ωB97M-V//ωB97X-D3(BJ) gives gaseous SiH3(NHMe) (name: (methylamino)silane) (remark: not checked against measurements) a vertical ionization potential of 9.13 eV and an adiabatic ionisation potential (AIP) of 8.63 eV.
HISS + one-dimensional multiphonon theory with HSE06 coupling gives a Sb substitutional on N in beta-Si3N4 (at the N site with 3 Si neighbors (average distance 1.74 Å), spin moment 0 μB in the 0 charge state and 1 μB in the -1 charge state) (remark: it has rearranged away from the named sites; one charge is never the lowest (negative U); the carrier changes its orbital on the way; from an extrapolated curve; near or past the s-wave limit, so it only shows fast capture; such values missed their lab check badly, and real capture can be far faster) a direct non-radiative multiphonon capture cross-section for electrons at 300 K, defect initially in charge state 0 of 1.6e-14 cm².
r²SCAN+rVV10 predicts that SiHMe3 adsorbed on bare Pt(111) (coverage 0.94 per nm², reacted: split into SiC3H9 (on Pt) and H (on Pt), 1 Si-H bond opened) (remark: this method missed its lab check; other products may be lower) has an adsorption energy with surface reaction, referenced to the gas-phase molecule (exothermic negative) of -2.29 eV.
r²SCAN+rVV10//rev-vdW-DF2 predicts that the reaction Al(EtCp)Cl2* → AlCl2* + (EtCp)* on Al/Ni-terminated NiAl(110) (remark: this method puts whole depositions too far uphill) has a ΔE_rxn (species adsorbed separately) of -0.18 eV.
a mean-field microkinetic model on r²SCAN+rVV10//rev-vdW-DF2 (worse than guessing on published processes) predicts that thermal ALD of Ru on Ru(10-15) from Ru(EtCp)2, then HCOOH (doses: 10 Pa for 2 s then 100 Pa for 10 s, with 5 s purges) (remark: this model missed its lab check; every site acts as a step edge in the model; the precursor already loosens a ligand as it lands; the model has no sink for the precursor's carbon, so any that stays limits growth; no growth of Ru; that may be false, as this functional puts deposition too far uphill) has a net Ru loading per cycle at T = 100 °C of 0.00 atoms/nm².
HISS + transition-state theory with r²SCAN prefactors predicts that H interstitial in amorphous In-Ga-Zn-O (In:Ga:Zn = 2:1:2) (161-atom cell, configuration 4) (remark: a learned potential made the glass; the activation energy is too high, to judge by measurements; corrected for the glass's own relaxation) has a log₁₀(D / cm² s⁻¹) in charge state +1 at 100 °C of -18.5, a log₁₀(D / cm² s⁻¹) in charge state +1 at 200 °C of -14.6, a log₁₀(D / cm² s⁻¹) in charge state +1 at 300 °C of -12.2 and a log₁₀(D / cm² s⁻¹) in charge state +1 at 400 °C of -10.6.
RPBE-D3(0) on r²SCAN+rVV10 geometries gives a single H2O molecule on a suspended graphene membrane with a nanopore left by one missing six-membered ring and 6 nitrogen atoms replacing the rim carbons (remark: r2SCAN+rVV10 missed its lab check on the few such cases measured) a physisorption energy (negative if bound) of -0.530 eV.
PBE0-D3(BJ) on r²SCAN+rVV10 geometries gives the reaction Si-O + HF → Si-F + H-O of one molecule with one Si-O bond in vitreous Hf2Si2O5N2 (reaction at one typical bond 1.68 Å long, with 2 O and 2 N around the attacked silicon and 1 Si and 2 Hf around the outgoing oxygen, whose remaining bonds lie 92° and 127° from the reacting bond) (remark: a learned potential made the glass; the highest of 2 saddles; the attacked bond doesn't fully break; a higher saddle may lie on the way) a computed E_g(Γ) at the transition state of 4.97 eV.
HSE gives KAu4Sn2 (space group I-4c2) (r2SCAN-relaxed structure) a ρ₀λ product along a (constant mean free path approximation) of 22.1 ×10⁻¹⁶ Ω m², a resistivity–mean free path product for transport along c, constant-λ approximation of 13.7 ×10⁻¹⁶ Ω m² and a ρλ (constant λ, from direction-averaged σ) of 18.3 ×10⁻¹⁶ Ω m².
transition-state theory on HSE06-D3(BJ)//r²SCAN+rVV10 gives the reaction O-H* + Ru(EtCp)2 → O-Ru(EtCp)* + EtCpH (Ru(EtCp)2 = bis(ethylcyclopentadienyl)ruthenium) at a full inhibitor layer of butanoic acid (bound by nPrCOOH + OH* → C4H7O2* + H2O; 3.4 per nm²) on a-SiO2 with a surface OH coverage of 4.1 per nm² (1.45 nm² supercell, gas pressure 10 Pa) (remark: not checked against measurements; a higher saddle may lie on the way; one patch of a glass that a learned potential made; the slab has a lower form; with estimated vibrations) a common logarithm of the net per-site reaction rate in s⁻¹ at 150 °C, competition from other reactions ignored of -47.0, a common logarithm of the net per-site reaction rate in s⁻¹ at 250 °C, competition from other reactions ignored of -38.7 and a common logarithm of the net per-site reaction rate in s⁻¹ at 350 °C, competition from other reactions ignored of -33.0.
r²SCAN gives Ti-vacancy-assisted migration of Ti-site Ga in hcp Ti (path: the lowest for long-range travel within one plane) (remark: a rival form or path lies close; the same calculation in PBEsol missed its lab check) a lowest principal value of the migration dipole tensor, P_saddle − ⟨P_ground⟩ with the ground state averaged over its orientations (positive when it dilates the lattice) of -3.3 eV, a second-largest eigenvalue of the migration dipole tensor P_sad − ⟨P_gs⟩, ground state averaged over its orientations, positive sign for dilation of -2.6 eV and a maximum eigenvalue of the elastic dipole difference P_saddle − ⟨P_gs⟩, with ⟨ ⟩ the average over orientations (positive = expansive) of 9.1 eV.
ωB97M-V//ωB97X-D3(BJ) gives the gas-phase dissociation Hdmpd⁺ → CH3CCHC(CH2)CH3 + CH3⁺ (parent molecule: 2,4-dimethyl-1,3-pentadiene) (remark: not checked against measurements) a D(0 K) of 6.02 eV.
ωB97M-V/SMD//B3LYP-D4 gives the aqueous cleavage of the Si-O bond of Si(OH)2-O in the ring Si(OH)2O(Si(OH)2O) (a cluster model of strained SiO2) by HF (3 further explicit waters, etchant at 1 mol/L, associative path) (remark: this method missed its lab check) a ΔG‡(25 °C, largest rise from reactants or any earlier minimum) of 25.2 kJ/mol, a log10(k_Eyring/s⁻¹) per bond at 25 °C with 1 mol/L etchant of 8.4 and a log10 of the dilute-limit bimolecular TST rate constant per bond in M⁻¹ s⁻¹ at 25 °C of 8.4.
r²SCAN+rVV10 gives the reaction SiH2Cl2(g) → SiH2Cl* + Cl* (dissociative adsorption; SiH2Cl goes to the P atom and Cl to the Si atom) at the two atoms of one dimer (bare Si and bare P) on 2×1-reconstructed Si(001), otherwise H-terminated (2.36 nm² supercell) (remark: not checked against measurements) an adsorption energy before reaction (negative if bound) of -0.34 eV and an overall reaction energy, from the separated reactants to the product of -0.70 eV.
GGA-PBEsol predicts that Ruddlesden-Popper Sr5Ti4O13 ((001) film at +3% biaxial strain, space group Cmc21, the ideal Ruddlesden-Popper cell's axes a ≤ b) (remark: the same calculation in r2SCAN+rVV10 missed its lab check; the cell is polar, so this may be a frozen ferroelectric's response; r2SCAN+rVV10 missed a lab check of how strain shifts anatase's soft mode) has a soft phonon frequency for polarization along a of 144 cm-1, a soft-mode frequency (E ∥ b) of 144 cm-1, a soft-mode frequency ω_s in the c direction of 163 cm-1, a soft-mode fraction of the ionic dielectric tensor component ε_ion,aa of 0.17, a ratio of the soft-mode dielectric strength to the ionic permittivity along b of 0.17 and a soft-mode dielectric strength normalised to the sum over all polar phonons (E ∥ c) of 0.15.
r²SCAN+SOC predicts that β-MgPd3 (r2SCAN-relaxed structure) has a ρ₀ × λ, isotropic constant electron mean free path of 8.46 ×10⁻¹⁶ Ω m².
RPBE-D3//r²SCAN+rVV10 predicts that octafluorocyclobutane adsorbed on hydroxylated monoclinic HfO2(-111), with 2.3 terminal OH, 2.3 bridging OH and 2.3 H2O per nm² (coverage 0.76 per nm², intact) (remark: not checked against measurements) has an adsorption energy (negative if bound) of -0.21 eV.
B3LYP-D4/C-PCM with 12 explicit outer waters predicts that aqueous C6H5O7³⁻ (singlet, protonated at alcohol O; ligand, in any protonation state: citrate) has an avg. no. of H-bonds donated to outer H₂O of 0.0 and a mean number of hydrogen bonds donated to the solute by outer-shell water molecules of 11.3.
rev-vdW-DF2 predicts that the reaction CH3CHCH* → CH3CHC* + H* on Co(0001) (remark: not checked against measurements) has a ΔE_rxn (species adsorbed separately) of -0.31 eV.
rev-vdW-DF2 predicts that the reaction TaNF4* + H* → TaNF3* + HF* on N-terminated ε-TaN(10-11) (remark: a lower path, on which other bonds change too, may exist; a much lower path may exist; a reactant or product has no intact minimum) has a Ta-F separation at the saddle point for the dissociating bond of 3.31 Å, a d(F–H) at the transition state for the incipient bond of 1.17 Å, a ν‡ (magnitude of the imaginary frequency, fixed slab) of 857 cm-1, a transition-state net Bader charge of the adsorbate of -0.93 e and a zero-point energy contribution to the forward activation barrier of -0.05 eV.
GGA-PBEsol predicts that orthorhombic antipolar Hf0.5Zr0.5O2 (space group No. 61, Pbca) containing gadolinium on 6.25% of its cation sites and charge-balancing oxygen vacancies on 1.56% of its O sites (on a (001) polar-phase template at -2% epitaxial strain, in its own energetically favored orientation, one Hf15Zr15Gd2O63 quasirandom configuration) (remark: not checked against measurements; 4f levels left out) has a computed band gap (counting any defect levels) of 3.54 eV.
LAK on r²SCAN geometries predicts that a Ga atom (bonded to 6 O at 1.87 to 2.33 Å) in non-crystalline In-Ga oxide of metal composition In:Ga = 1:1 (defect-free, melt-quenched sample 4) (remark: such values missed their lab check; a learned potential made the glass; the sign means little, as η is near 1) has a quadrupole interaction constant C_Q of the ⁷¹Ga nucleus of 15.4 MHz.
r²SCAN on HSE06 geometries gives the O self-interstitial in B1 MgO (charge -1, spin 1/2, about D3d symmetry, nucleus: Mg with 6 O at 1.85 to 2.25 Å, 1.85 Å from the atom with the most spin, mean of 6 alike) (remark: this charge is never the stable one; the isotropic part lacks core polarization) an isotropic HFCC of magnesium-25 of 3.03 MHz and an axial component b of the ²⁵Mg hyperfine tensor (A_∥ = A_iso + 2b) of -0.20 MHz.
r²SCAN+rVV10 gives the reaction MoCp2H2 → MoH2(C5H5)* + C5H5* (MoCp2H2 = bis(cyclopentadienyl)dihydridomolybdenum) at a full inhibitor layer of acetic acid (bound by AcOH → C2H3O2* + ½ H2; 5.6 per nm²) on bare TiN(100) surface (surface cell area 1.78 nm²) (remark: not checked against measurements; from a constrained structure, not a true saddle) a saddle-point energy relative to the isolated reactants of 4.31 eV, an activation barrier from the adsorbed state of 4.86 eV and a TS energy on the inhibited surface relative to that on the uninhibited surface, each at its best site of 6.38 eV.